Formula & System & Functional & Remark & Quadrupole coupling C_Q of ⁶⁷Zn [MHz] & Field-gradient asymmetry η \\
\hline
a-InGaZnO$_{4}$ (cooling rate 270 K/ps) & Zn atom (bonded to 4 O at 1.88 to 2.09 Å), sample 8, generated by quenching, no defect introduced & DFT (r2SCAN) & such values missed their lab check; a learned potential made the glass & -26.5 & 0.45 \\